Compound  Space group  Case  Theory  Remark  Result  experiment
SnGeSi4N8  Pm, No. 6  (001) in-plane biaxial strain of +1%, no out-of-plane cell relaxation  HSE06@PBE  -  calculated lowest direct band-gap energy E_dir 4.063 eV  -
TaMo5N6  C2/m, No. 12  pressure: 4 GPa  PBEsol  -  average volume per atom 9.8 A^3/atom  -
AuCu2I3  P3m1, No. 156  -  PBEsol  -  average volume per atom 28.6 A^3/atom  -
Pd6InBBi  P-6, No. 174  -  SevenNet-l3i5 (machine-learned potential)  without LO-TO splitting  ω_max(Γ) 396 1/cm  -
Ni3Fe  R-3m  -1.5% biaxial strain in the (0001) plane  PW91  -  density of states N(E) averaged over approximately EF ± 0.2 eV 1.115 states/eV per atom; average band velocity magnitude at EF 2.896 10⁵ m/s; near-EF spin polarization -67.22 %; maximum site-projected spin moment 2.467 μ_B  unstrained Ni3Fe (phase not stated): ordered moment = 2.97 μB (for Fe, ordered alloy, order about 0.9 assumed, neutron diffraction)
Bi2Sb2Se3Te3  Pm, No. 6  applied [100]–[010] shear of +3%  PBE0@PBE  -  calculated band gap 0.66 eV  -
La3TiAl2O9  Cmmm, No. 65  (001) in-plane biaxial strain of +1.6%, no out-of-plane cell relaxation  PBEsol  -  net magnetic moment μ 0.06 μB per atom  -
InGaP2  P3m1, No. 156  P3m1-ordered, unlike-pair fraction 12%  LDA  -  density 4.637 g/cm^3; average nearest-neighbor distance 2.403 Å; a 3.948 Å; unit-cell edge length c 26.16 Å  -
TaSSe  -  freestanding sheet, in-plane εxx = εyy = +1%  r2SCAN  doubtful  work function Φ 5.87 eV  -
BiTiO3  Pm-3m  -  PBEsol  -  a 3.918 Å; density 8.414 g/cm^3; average nearest-neighbor distance 2.121 Å; shortest bond length from O to its first coordination sphere 1.959 Å; longest O bond length in the first coordination shell 1.959 Å  -
Ru2CoPtAl4  Cmmm, No. 65  -  LDA  doubtful: it includes the strain energy of another functional's geometry  ΔEf -0.76 eV/atom  -
GeSi2O6  C222, No. 21  under uniaxial strain of +1.6% in the [100] direction  HSE06@PBE  -  calculated lowest direct band-gap energy E_dir 6.468 eV  -
Pt2NiCu3  P-3m1, No. 164  -2% (0001) biaxial strain  PBE  -  net magnetic moment μ 0.13 μB per atom  -
Mg2C2O3Se3  C2, No. 5  -  PBE  -  lowest Γ-point phonon frequency excluding acoustic modes (imaginary reported as negative) 35.07 1/cm; mean electronic dielectric constant ε∞ 3.842; long-wavelength index of refraction (isotropic average) 1.960  -
A15 V3Ge  Pm-3n, No. 223  -  optB88-vdW  -  density of states N(E) averaged over approximately EF ± 0.2 eV 1.458 states/eV per atom  -
LaLuAl2O6  P4/mmm  at 5 GPa  r2SCAN  -  average volume per atom 10.1 A^3/atom  -